First-principles data

* Ta3W2 in I4/mmm, Re substituting for W, 1 in 10: PBEsol DOS near E$_{F}$ (about ±0.4 eV) 0.840 states/eV per atom
* Ga2Al2P3As in P3m1, (11-20) surface, 7.8 Å film: HISS+SOC VBM depth below vacuum 6.30 eV